formula, space group, case, method, remark, work function [eV]
InCu2Zr, -, "(110)-oriented film, ca. 9 Å thick, outermost copper exchanged for cobalt", HSE, doubtful, 4.13
monoclinic Ga2Ag7Au2 (110) surface, C2/m, 13.9 Å thick, vdW-DF2, -, 4.73
CaRuGa2, R-3m, "(11-20) surface, 4.2 Å film", GGA-PBEsol, -, 3.02
trigonal MoNbN (11-20) surface, P3m1, 7.7 Å thick, r²SCAN, -, 3.75
V2AlC, R3m, "(11-20) surface, 8.6 Å film", GGA-PBEsol, -, 3.77
TiNaS2, -, "(11-20)-oriented film, ca. 10 Å thick, outermost sodium exchanged for silver", HSE12, doubtful: this k-mesh is coarse for a metal, 4.42
tetragonal Ni2MgSi2 (100) surface, I4/mmm, 9.5 Å thick, GGA-PBEsol, -, 4.62
Fe6Co2N, -, "(101) film, about 8 Å thick (on the ordered crystal's own axes), with Cu for the outermost Co", r²SCAN, -, 4.65